DFT results

With r²SCAN, we obtain for trigonal In3Ir2 (space group P-3m1, #164) an average net Bader charge per Ir atom of -1.09 e and an average net Bader charge per In atom of 0.73 e.
With r2SCAN+rVV10, we obtain for Cd4Te3S (space group Pmn21) an average net Bader charge per Cd atom of 0.70 e, an average net Bader charge per Te atom of -0.62 e and an average net Bader charge per S atom of -0.92 e.
Calculations on northupite (C2ClMgNa3O6) with r²SCAN yield an average net Bader charge per Na atom of 0.89 e, an average net Bader charge per Mg atom of 1.78 e, an average net Bader charge per C atom of 2.38 e, an average net Bader charge per O atom of -1.39 e and an average net Bader charge per Cl atom of -0.87 e.
With r²SCAN, we obtain for tetragonal B4Rh4Th (space group P42/nmc, #137) an average net Bader charge per Th atom of 2.02 e, an average net Bader charge per Rh atom of -0.33 e and an average net Bader charge per B atom of -0.17 e.
Calculations on La3Mg4Ga4 (space group Immm) with r²SCAN yield an average net Bader charge per La atom of 1.29 e, an average net Bader charge per Mg atom of 1.37 e and an average net Bader charge per Ga atom of -2.34 e.
Calculations on tetragonal RuSnY (space group P4/nmm, #129) with r²SCAN yield an average net Bader charge per Y atom of 1.64 e, an average net Bader charge per Ru atom of -1.04 e and an average net Bader charge per Sn atom of -0.60 e.
Calculations on monoclinic GeS3Te2Y6 (space group C2/m, #12) with r²SCAN yield an average net Bader charge per Y atom of 1.70 e, an average net Bader charge per Ge atom of -2.18 e, an average net Bader charge per Te atom of -1.46 e and an average net Bader charge per S atom of -1.70 e.
With r²SCAN, we obtain for orthorhombic MnS3Y (space group Pnma, #62) an average net Bader charge per Y atom of 2.05 e, an average net Bader charge per Mn atom of 1.33 e and an average net Bader charge per S atom of -1.13 e.